Computed values

| Formula | System | Method | Remark | ⁶⁹Ga isotropic hyperfine coupling [MHz] | ⁶⁹Ga anisotropic hyperfine parameter b (A∥ = a + 2b) [MHz] |
|---|---|---|---|---|---|
| GaN | complex of a Mn atom occupying a Ga lattice site and a S atom occupying a N lattice site, charge +1, spin 2, about Cs symmetry, nucleus: Ga with 4 N at 1.94 to 1.98 Å, 3.13 Å from the atom with the most spin, mean of 2 alike | PBEsol on HSE06 geometries | the isotropic part lacks core polarization | 14.0 | 0.70 |